TASK on r²SCAN geometries run on InGaZnO4 (R3m) with [W_In] = 4.9×10²⁰ cm⁻³ (4% of all In sites), Ga and Zn each in their own layers, supercell of neutral dopants, lattice constants from undoped r2SCAN, 3m dopant site, SOC not included (remark: not checked against measurements; dopant states pin the Fermi level, so the carrier count is an estimate) finished: Fermi level relative to the conduction band minimum in the rigid-band model of the undoped host with the same number of electrons = 0.356 eV, Fermi-level DOS of the undoped crystal in the rigid-band approximation (RBA) at the same electron density n = 7e+20 per eV per cm³
PBEsol on HSE06 geometries run on α-Al2O3, Y dopant on an Al site next to an Y dopant on an Al site (YAl–YAl), charge +1, spin 1/2, about C1 symmetry, nucleus: O with 4 Al at 1.86 to 1.99 Å, 2.57 Å from the atom with the most spin finished: ¹⁷O isotropic hyperfine coupling constant = -4.25 MHz, electron–nuclear dipolar coupling constant T for ¹⁷O (A∥ = A_iso + 2T) = -11.1 MHz, eQV_zz/h at the ¹⁷O nucleus = 1.50 MHz, N↑ − N↓ in the atom's Voronoi cell = 0.068 electrons
LAK on r²SCAN geometries run on Si3Ge (P-4m2) with In on 3.12% of the Ge sites (3.8×10²⁰ cm⁻³), ordered alloy, periodic array of neutral dopants, at the undoped r2SCAN lattice, no spin-orbit coupling (remark: the same calculation in HSE06 missed its lab check) finished: hole Drude effective mass = 0.376 m0, ωp (unscreened) = 1.18 eV
RPBE run on Sn at the Ru/TiN coincidence phase boundary, (0001) plane of Ru against the N-terminated (111) plane of TiN, one impurity atom per 1.01 nm², near-coincidence match of 16:13 surface cells, in-plane rotation 13.9°, misfit accommodated by straining TiN 0.3% and 0.3% (remark: the same calculation in r2SCAN missed its lab check; an idealized interface, with no sites tried inside the TiN) finished: Rice-Wang change in work of separation per solute atom, solute on the Ru fracture surface (negative if embrittling) = -1.95 eV
harmonic transition-state theory on optB88-vdW//rev-vdW-DF2 run on step Ru(acac)2(CO)2* → Ru(CH3C(O)CHC(CH2)O)(acac)(CO)2* + H* on an Ru(10-15) slab carrying 5.9 preadsorbed CO per nm², 1.69 nm² cell, acac: acetylacetonate (remark: the same calculation in rev-vdW-DF2 missed its lab check on clean surfaces' barriers; any barrier to entering the layer is left out; may be too fast, as any rise to the separated fragments isn't counted) finished: log10 of the unblocked reaction probability per gas-surface encounter at 300 °C (no blocking by the layer) = 0.0
HSE06 run on monoclinic HfO2 (P21/c, #14), Mg dopant on a Hf site next to a S dopant on an O site (MgHf–SO), charge +1, spin 1/2, on the O site with 3 Hf at a mean 2.08 Å, about C1 symmetry, nucleus: Mg with 6 O at 2.00 to 2.47 Å and 1 S at 2.43 Å, part of the defect, 2.43 Å from the atom with the most spin (remark: this charge is never the stable one; the isotropic part lacks core polarization) finished: ²⁵Mg principal hyperfine coupling constant of smallest magnitude = 0.81 MHz, ²⁵Mg principal hyperfine coupling constant of intermediate magnitude = 1.30 MHz, largest-magnitude principal value of the ²⁵Mg hyperfine tensor = 1.36 MHz
HSE06 (partly with r²SCAN force constants) + T-matrix and Boltzmann transport run on wurtzite ZnO, C dopant on an O site (CO), charge state +3, 1 unpaired electron, off-center C, resembling a vacancy-interstitial pair, phonon-carrier scattering neglected, defect concentration 1×10²⁰ cm⁻³, directionally averaged (remark: the same calculation in r2SCAN missed its lab check on dopants that give free carriers; the defect's scattering is probably a little low; leaves out scattering by the defect's spin or reorientation; rough, as an atom is too loosely held to be harmonic) finished: κL (300 K, defect IFC perturbation only) = 14.0 W m-1 K-1
RPBE run on V_O near the SiO2/Si0.75Ge0.25(001) interface, Si0.75Ge0.25 strained to Si, 0.9 Å into the Si0.75Ge0.25 from interface 1, total charge 0, reaction: among the atoms of Si-Si + NH3, a step that breaks N-H and forms Si-H (remark: one path at one site in one model; a more direct path may be much lower; not checked against measurements) finished: ETS − EIS = 0.68 eV, energy of the transition state relative to the final state = 0.75 eV